formula, symmetry, method, remark, result, experimental value
C18H8F2S2, P21/c, r2SCAN + spin-orbit coupling, -, valence spin splitting 0.00 meV; valence spin splitting coefficient α 0.00 eV Å; conduction spin splitting 0.00 meV; conduction spin splitting coefficient α 0.00 eV Å, -
MgSi₂B₁₂, #62, r2SCAN shifted to the HSE06 gap, -, refractive index at long wavelengths 2.79; electronic permittivity 7.78; refractive index at 589 nm 2.94; birefringence at long wavelengths 0.016; birefringence at 589 nm 0.026; onset of direct absorption at 1 per μm 3.11 eV, -
CaNi₂As₂, #139, r2SCAN meta-GGA, -, absorption of a small sphere in water (400 to 700 nm) 23 μm²/μm³; absorption of a small sphere in water (700 to 1350 nm) 8.3 μm²/μm³, -
TaVMoIr, #216, r2SCAN meta-GGA, "metallic, and in good metals electrons carry most of the heat", electronic thermal conductivity by Wiedemann Franz at 300 K 15 W/(m K); bulk over shear modulus 2.27; longitudinal sound speed 5.34 km/s; transverse sound speed 2.81 km/s; mean sound speed 3.15 km/s; Debye temperature 378 K; minimum lattice thermal conductivity 0.99 W/(m K), -
Sr₂PdAgN, #123, r2SCAN meta-GGA, -, colour CIELAB (L*) 71; colour CIELAB (a*) -1; colour CIELAB (b*) -3; colour CIELAB (C*) 3, -
Ta₅Ge₃C, #193, r2SCAN meta-GGA, -, colour CIELAB (L*) 78; colour CIELAB (a*) -1; colour CIELAB (b*) 5; colour CIELAB (C*) 5, -
PtCu₇, #225, r2SCAN meta-GGA, -, interband ε2 (3 eV) 7.6; interband ε2 (5 eV) 4.9, -
C₃₆H₃₀I₂P₂Pd, #2, r2SCAN+rVV10, -, theoretical band gap 2.13 eV, -
LaNiIrGa₂, #119, r2SCAN meta-GGA, -, plasma frequency 4.28 eV; rms Fermi velocity 4.35 ×10⁵ m/s; resistivity times mean free path 13.2 ×10⁻¹⁶ Ω m²; lowest plasma frequency 3.49 eV; highest plasma frequency 5.54 eV; resistivity times mean free path along best axis 8.88 ×10⁻¹⁶ Ω m², -
Ag₃Bi₃InS₈, #166, r2SCAN meta-GGA, -, volume 22.7 Å³ per atom, -
calcium zirconate (CaZrO₃), #140, r2SCAN meta-GGA, -, density 4.52 g/cm³, "CaZrO3 (perovskite type, Pnma): density 4.621 g/cm³ (X-ray cell volume)"
CsSmSe₄, #125, r2SCAN+rVV10, 4f levels left out, energy above hull 0.0 meV/atom; density 5.54 g/cm³, -
In7AlP8, F-43m, r2SCAN+rVV10, -, "electrons per atom (filled shells, In 5s) 1.0; band centre from the valence band top (filled shells, In 5s) -6.02 eV; electrons per atom (filled shells, In 5p) 1.7; electrons per atom (filled shells, Al 3p) 1.7; electrons per atom (filled shells, P 3p) 3.9; band centre from the valence band top (filled shells, P 3p) -2.57 eV", -
CeCoOs, Imma, r2SCAN meta-GGA, -, net moment 0.25 μB per atom, -
Cu₂HfSeS₂, #12, r2SCAN meta-GGA, -, "electrons per atom (filled shells, Cu 3d) 9.7; band centre from the valence band top (filled shells, Cu 3d) -2.62 eV; electrons per atom (filled shells, Hf 5d) 2.8; electrons per atom (filled shells, Se 4p) 4.7; band centre from the valence band top (filled shells, Se 4p) -3.23 eV; electrons per atom (filled shells, S 3p) 4.7", -
Pr(HF)(BF₄)₂F, #11, r2SCAN shifted to the HSE06 gap, 4f levels left out, onset of direct absorption at 1 per μm 10.17 eV; theoretical onset above band gap 0.18 eV; onset of direct absorption at 10 per μm 10.50 eV; direct absorption at 589 nm 0.00 per μm; efficiency of an ideal solar cell 0.5 μm thick by direct absorption 0.0 %, -
CaY₂Ag₃, #123, r2SCAN meta-GGA, -, states at the Fermi level per eV per atom of its element (Ca 3d) 0.47; states at the Fermi level per eV per atom of its element (Y 4d) 0.93; states at the Fermi level per eV per atom of its element (Ag 4d) 0.055, -
YIrSn, P-62m, r2SCAN meta-GGA, -, reflectance (450 nm) 49 %; reflectance (550 nm) 44 %; reflectance (633 nm) 41 %; reflectance (650 nm) 42 %, -
Zr₄CoGa₃, #25, r2SCAN meta-GGA, -, net moment 0.00 μB per atom, -
CaNb₂O(P₄O₁₃)(P₂O₇), #12, r2SCAN + spin-orbit coupling, -, valence spin splitting 0.00 meV; valence spin splitting coefficient α 0.00 eV Å; conduction spin splitting 0.00 meV; conduction spin splitting coefficient α 0.00 eV Å, -
Y₂NiPd₃Ge₄, #115, r2SCAN meta-GGA, -, plasma frequency 5.07 eV; rms Fermi velocity 5.57 ×10⁵ m/s; resistivity times mean free path 11.2 ×10⁻¹⁶ Ω m²; lowest plasma frequency 4.49 eV; highest plasma frequency 5.33 eV; resistivity times mean free path along best axis 9.91 ×10⁻¹⁶ Ω m², -
Ba₆Hf₅S₁₆, #139, r2SCAN+rVV10, -, distance to the next valence band 0.00 eV, -
C₁₀H₂₈Cl₄P₄Si, #2, r2SCAN+rVV10, -, energy of formation -0.33 eV per atom, -
K₆O(AsO₄)Cl, #216, r2SCAN meta-GGA, -, mean Bader charge (K) 0.83 e; mean Bader charge (As) 2.76 e; mean Bader charge (O) -1.37 e; mean Bader charge (Cl) -0.89 e, -
Ba₄AsTe₂Cl, #10, HSE06 hybrid DFT, -, theoretical band gap 1.24 eV, -
BaP, C2/m, HSE06 hybrid DFT, -, theoretical band gap 0.36 eV, -
Rb4AcU3Te8, R-3m, r2SCAN+rVV10, -, site moments (U) 2.85 μB, -
MnTiSnO₆, #102, r2SCAN+U, -, distance to the next valence band of its spin 0.32 eV, -
BaCoZnGa₂, #123, r2SCAN meta-GGA, "metallic, and in good metals electrons carry most of the heat", bulk over shear modulus 1.53; longitudinal sound speed 4.43 km/s; transverse sound speed 2.62 km/s; mean sound speed 2.90 km/s; Debye temperature 315 K; minimum lattice thermal conductivity 0.71 W/(m K), -
Cu₃FeSe₄, #31, r2SCAN meta-GGA, -, energy of formation -0.27 eV per atom, -
MgCrTeO₆, #163, r2SCAN meta-GGA, -, states at the Fermi level per eV per atom of its element (Cr 3d) 0.91; states at the Fermi level per eV per atom of its element (Te 5s) 0.005; states at the Fermi level per eV per atom of its element (Te 5p) 0.010; states at the Fermi level per eV per atom of its element (O 2p) 0.22, -
Nd3MnBi5, P63/mcm, r2SCAN+rVV10, -, states at the Fermi level 0.37 per eV per atom, -